First-principles data

* dried amorphous SiO2 with 1.4 × 10¹⁴ free OH/cm² and strained, exposed surface Si, reaction O-H* + Hf(NMe2)4 → O-Hf(NMe2)3* + HNMe2 (Hf(NMe2)4 = tetrakis(dimethylamido)hafnium) at a full inhibitor layer of butanethiol (bound by BuSH → C4H9S* + H*; 0.7 per nm²), surface cell area 1.45 nm²: ωB97M-V//r2SCAN+rVV10 (remark: not checked against measurements; from a constrained structure, not a true saddle; one patch of a glass that a learned potential made; the slab has a lower form) transition-state energy (relative to the separated reactants) -1.02 eV, activation barrier (from the adsorbed state) 1.24 eV